Simulation summary

MoSTe, freestanding sheet by PBEsol (remark: without LO-TO splitting) -> highest phonon wavenumber at q = 0 (without LO–TO splitting) 417 1/cm
Zr3PtS8 [R-3m], -3% biaxial strain in the (11-20) plane, other dimensions held by r²SCAN (remark: doubtful) -> effective mass of electrons 0.42 m₀
Li2CuBi [Fm-3m] by PET-MAD-S 1.6 (machine-learned potential) -> atomic volume 16.8 Å³ per atom
In2SeS [P3m1], at 6 GPa by PBE+D3(BJ) -> calculated electronic band gap 0.80 eV